Simulation summary

Compound	Functional	Shortest distance to an Al atom at the most stable adsorption site [Å]	Adsorption height at the most stable site, measured from the clean surface's topmost atom [Å]	Adatom local spin magnetic moment, magnitude, by Hirshfeld analysis at the energetically most favorable site [μ_B]	hcp-site energy referenced to the fcc site [eV]
a single In adatom on Al(111)	r²SCAN+rVV10	2.87	2.27	0.00	-0.024